Within DFT-PBEsol, Pb3SiO6 (space group R-3) is found to have a VRH shear modulus G of 49.03 GPa, an isotropic Young's modulus in the Voigt–Reuss–Hill (VRH) scheme of 131.0 GPa, an elastic stiffness coefficient c11 of 184.1 GPa, an elastic stiffness coefficient c12 of 98.46 GPa and an elastic stiffness coefficient c13 of 98.03 GPa.
tetragonal ordered Sc0.125Ga0.75Al0.125N (space group P-42m, tetragonal) was studied in DFT-PBEsol (remark: doubtful), where its orientationally averaged effective hole mass (harmonic average) equals 0.633 m₀.
Within PET-OMAD-S (machine-learned potential), orthorhombic CaSnTi2O6 (space group Amm2, orthorhombic) (remark: without LO-TO splitting) is found to have a highest optical phonon frequency at Γ of 812 cm⁻¹.
rhombohedral Y2Ir3Ga (space group R-3m, rhombohedral) was studied in DFT-PBEsol, where its a equals 5.498 angstrom, its c lattice constant equals 12.03 angstrom, its mass per unit volume equals 13.04 g/cm³, its average nearest-neighbor distance equals 2.690 angstrom and its average nearest-neighbor distance around Y (CN = 16) equals 3.146 angstrom.
tetragonal Sr2CaSbBr3 (space group P4/mmm, tetragonal) was studied in DFT-PBEsol, where its bulk elastic modulus equals 30 GPa.
trigonal BaCdO2 (space group P3121, trigonal) (lattice fixed to that of BaZnO2) was studied in r2SCAN+D3(BJ), where its minimum optical phonon frequency ω_min at the Γ point (imaginary modes negative) equals -31.94 cm⁻¹, its average electronic part of the relative permittivity equals 4.477, its long-wavelength index of refraction (isotropic average) equals 2.116 and its ne − no equals 0.003.
L12 TiPd3 (space group Pm-3m, cubic) (+3% axial strain along [111] at fixed cross-section) was studied in LAK (remark: doubtful: the average over energy may be far from the value at the Fermi level itself, and can even change the other way), where its average DOS within approximately ±0.2 eV of the Fermi level equals 0.681 states/eV per atom and its avg. Fermi velocity vF equals 1.998 10⁵ m/s.
Within DFT-PBEsol, LaBiO2Te (space group I4mm) is found to have a V/N of 20.6 A^3/atom.
tetragonal Cu2ZnZrSe4 (space group I-42m, tetragonal) (under +3% shear between [001] and [100]) was studied in DFT (r2SCAN), where its elastic strain energy equals 1.126 meV/atom and its shear component of the stress tensor equals 0.525 GPa.
Within mBEEF, hexagonal IrRhZn4Si2 (space group P-6m2, hexagonal) is found to have a heat of formation of -0.41 eV/atom.
tetragonal LuMo5 (space group P4/mmm, tetragonal) (-0.5% strain applied along the [100] axis) was studied in hybrid DFT (HSE06), where its calculated energy band gap equals 0.00 eV.
monoclinic ordered BeSiP1.5As0.5 (space group C2, monoclinic) was studied in TASK, where its CBM effective mass equals 0.34 m₀.
CaGe2O5 (space group P-1) was studied in hybrid DFT (HSE06), where its calculated energy band gap equals 4.61 eV.
tetragonal Co2PdPt5 (space group I4/mmm, tetragonal) (+2.4% strain applied along the [001] axis) was studied in MACE-MPA-0 (machine-learned potential), where its V/N equals 14.8 A^3/atom.
Within DFT (r2SCAN), monoclinic AgHg2AlSe2S2 (space group Cm, monoclinic) is found to have a V/N of 25.3 A^3/atom.
Within WC, 2H delafossite CuAlO2 (ε_biax = -1.2% in the (11-20) plane) is found to have a calculated min. direct gap of 2.599 eV.
GaAlAs2 (space group R-3m) was studied in SOGGA, where its (ρλ)_ab equals 9.434 10⁻¹⁶ Ω m² and its ρλ along the c-axis equals 8.264 10⁻¹⁶ Ω m².
Within PET-OMAD-S (machine-learned potential), tetragonal B2PAs (space group I-42d, tetragonal) is found to have a V/N of 12.5 A^3/atom.
Within DFT (r2SCAN), tetragonal CaRu2GeAs (space group I4mm, tetragonal) (ε_biax = +1% in the (100) plane) (remark: without LO-TO splitting) is found to have a highest optical phonon frequency at Γ of 282 cm⁻¹.
tetragonal Li2ScBO4 (space group I-4, tetragonal) was studied in DFT-PBEsol, where its heat of formation equals -2.62 eV/atom.
Within PET-OMAD-S (machine-learned potential), trigonal BaMgPd2Cd2 (space group P-3m1, trigonal) (lattice fixed to that of BaMgPd2Zn2) (remark: without LO-TO splitting) is found to have a highest optical phonon frequency at Γ of 255 cm⁻¹.
rhombohedral ordered GeS0.2Se0.4Te0.4 (space group R3m, rhombohedral) (ε_biax = +2% in the (0001) plane) was studied in rMGGAC, where its calculated min. direct gap equals 0.777 eV.
Within DFT-PBEsol, rhombohedral CaHgBr2 (space group R-3m, rhombohedral) is found to have a CBM effective mass of 0.32 m₀.
Within DFT-PBEsol, 2-MnP4 (space group P-1, triclinic) is found to have a heat of formation of -0.48 eV/atom.
Within PBEsol on HSE06 bands+SOC, tetragonal In2AlN3 (space group I-4m2, tetragonal) (ε_biax = +0.75% in the (001) plane) is found to have a spherically averaged electron mobility μn (300 K) of 1637 cm² V⁻¹ s⁻¹, an electron mobility at 300 K averaged over directions in the strained plane of 1731 cm² V⁻¹ s⁻¹, an electron mobility μe normal to the strain plane at 300 K of 1447 cm² V⁻¹ s⁻¹, a p-type carrier mobility at 300 K (orientational average) of 78.53 cm² V⁻¹ s⁻¹, an average μh in the strain plane at 300 K of 80.91 cm² V⁻¹ s⁻¹ and an out-of-plane hole mobility at 300 K (normal to the strain plane) of 73.76 cm² V⁻¹ s⁻¹.
Within r2SCAN+SOC, VCu (space group Cmmm) is found to have an average DOS within approximately ±0.2 eV of the Fermi level of 1.057 states/eV per atom and an avg. Fermi velocity vF of 2.803 10⁵ m/s.
tetragonal ZrNb2N3 (space group P4/nmm, tetragonal) was studied in r2SCAN+SOC, where its calculated energy band gap equals 0.00 eV.
tetragonal CsCaP (space group P4/nmm, tetragonal) (ε_biax = -1% in the (001) plane) was studied in BEEF-vdW, where its elastic strain energy equals 1.018 meV/atom and its mean in-plane stress σ∥ (positive = tensile) equals -0.439 GPa.
Within r2SCAN+D3(BJ)-ATM, tetragonal MgScGe2 (space group P4/mmm, tetragonal) is found to have an average DOS within approximately ±0.2 eV of the Fermi level of 0.435 states/eV per atom.
Within hybrid DFT (HSE06), monoclinic Al4TiO8 (space group C2/m, monoclinic) is found to have a highest Γ-point phonon frequency of the simulation cell of 904.7 cm⁻¹.
tetragonal LaCu2AsP (space group I4mm, tetragonal) was studied in hybrid DFT (HSE06) (remark: doubtful: it includes the strain energy of another functional's geometry), where its heat of formation equals -0.80 eV/atom.
Within PBEsol+SOC, trigonal VTaNb (space group P3m1, trigonal) is found to have an average DOS within approximately ±0.2 eV of the Fermi level of 1.537 states/eV per atom and an avg. Fermi velocity vF of 2.951 10⁵ m/s.